{"compound": "Ca2Ge3O8", "space_group": "C2/m", "method": "GGA-PBEsol", "G_VRH [GPa]": 61.68, "polycrystalline Young's modulus (Hill) [GPa]": 161.5, "ν_H": 0.309, "longitudinal sound speed in the polycrystalline material [km s⁻¹]": 6.913, "v_t (polycrystal) [km s⁻¹]": 3.633}
{"compound": "HfTiMnRh (110) surface", "space_group": "P4mm", "system": "10.9 Å thick film", "method": "r²SCAN", "remark": "doubtful", "total magnetic moment per atom [μ_B/atom]": 0.3}
{"compound": "MoReS3Te", "space_group": "Pm", "system": "neutral Mo self-interstitial (Mo_i), supercell of 24 atoms", "method": "r2SCAN+SOC", "D(E) averaged from about 0.4 eV below to about 0.4 eV above E_F [states/eV per atom]": 0.472}
{"compound": "Ra2ScSbO6", "space_group": "Fm-3m", "method": "DD-RSH-CAM", "theoretical largest eigenvalue gap in the neighborhood of the Fermi level [eV]": 6.374, "theoretical ε(lowest unoccupied) − ε(highest occupied) [eV]": 6.374}
{"compound": "ScNiP", "space_group": "Pnma", "system": "(001) surface, 7.0 Å film", "method": "r²SCAN", "average nearest-neighbour interatomic distance [Å]": 2.380, "film thickness (nucleus to nucleus) [Å]": 6.023, "smallest interatomic separation [Å]": 2.226}
{"compound": "CoCuAl", "space_group": "P21/m", "system": "neutral Co vacancy, 24-atom cell, from the pure elements", "method": "r²SCAN", "ΔE_f [eV]": 1.2}
{"compound": "Ir3Rh (0001) surface", "space_group": "P63/mmc", "system": "6.6 Å thick film", "method": "LDA", "workfunction [eV]": 5.7}
{"compound": "La3PSe2 (010) surface", "space_group": "C2/m", "system": "12.7 Å thick film", "method": "r²SCAN", "E_surf [J/m²]": 1.3}
{"compound": "Sc2IrPd3Si4", "space_group": "P-4m2", "system": "neutral Si monovacancy (VSi) (site 2 of 3), supercell of 40 atoms", "method": "r²SCAN", "avg. 1NN radial relaxation around the defect (+ outward, − inward) [Å]": -0.050, "largest displacement of a host atom [Å]": 0.122}
{"compound": "burnt lime", "system": "Br dopant on an O site (BrO), 1 of 16 replaced", "method": "LDA", "remark": "doubtful: it includes the strain energy of another functional's geometry", "substitution energy E_sub [eV]": 5.9}
{"compound": "W2Mo3S9Se", "system": "neutral S monovacancy (VS) (site 6 of 9) in a sheet, supercell of 30 atoms", "method": "r²SCAN", "remark": "doubtful", "valence band maximum below the vacuum level [eV]": 5.8}
{"compound": "Hf4Sb2AsP", "space_group": "P-3m1", "method": "PET-OMAD-S (machine-learned potential)", "B_0 [GPa]": 120}